Simulation summary

With r²SCAN, we obtain for Ba2IF3 (P-3m1) an electron density of states mass of 0.79 m_e, an effective density of conduction states at 300 K of 1.8e+19 per cm³, a distance to the next conduction band of 0.41 eV, a hole mass of 2.0 m_e, a hole density of states mass of 5.4 m_e and an effective density of valence states at 300 K of 3.1e+20 per cm³. Calculations on rhombohedral K3Y3PuS8 (#166) with r²SCAN+rVV10 yield an electron density of states mass of 6.8 m_e, an effective density of conduction states at 300 K of 4.4e+20 per cm³, a distance to the next conduction band of its spin of 0.09 eV, a distance to the conduction bottom of the other spin of 1.15 eV, a hole mass of 2.1 m_e and a hole density of states mass of 2.0 m_e. With r²SCAN, we obtain for PbAl2O4 (Ama2) an electron density of states mass of 2.0 m_e, an effective density of conduction states at 300 K of 7.2e+19 per cm³, a distance to the next conduction band of 1.06 eV, a hole mass of 2.5 m_e, a hole density of states mass of 5.7 m_e and an effective density of valence states at 300 K of 3.4e+20 per cm³. With r²SCAN+U+rVV10, we obtain for TlVCl4 (I41/amd) an electron density of states mass of 11 m_e, an effective density of conduction states at 300 K of 9.5e+20 per cm³, a distance to the next conduction band of its spin of 0.00 eV, a hole mass of 2.2 m_e, a hole density of states mass of 2.5 m_e and an effective density of valence states at 300 K of 1e+20 per cm³.